First-principles data

r²SCAN predicts that a Ga atom (bonded to 4 O; 3.65 Å from the defect) at interstitial H (charge -1; as H on metal; nearest metals Zn at 1.6 Å, Zn at 1.7 Å, Ga at 3.0 Å, In at 3.1 Å and Zn at 3.1 Å) in low-density amorphous structure of InGaZnO₄ at 5.24 grams per cubic centimetre (remark: such values missed their lab check; a learned potential made the glass; usually not the lowest form at this charge; includes a lasting rearrangement of the glass; the sign means little, as η is near 1) has a NQCC C_Q for Ga-71 of -13.0 MHz and a quadrupole asymmetry parameter η of 0.92.